Calculated properties

Q: What does DFT-HSE06 give for Sn2Si2Ge3C (Cmm2) (remark: doubtful: it includes the strain energy of another functional's geometry)?
A: The excess enthalpy over a mechanical mixture of Cmm2 Sn2Si5C and Cmm2 Sn2Ge5C is -26.86 meV atom⁻¹.